Simulation summary

Compound & Symmetry & Theory & Calculated band gap [eV] \\
\hline
ZrTaCoSi2 & I-4m2 & WC & 0.00 \\
ordered Hf0.5Zr0.5O2 & Cmmm & HSE & 5.34 \\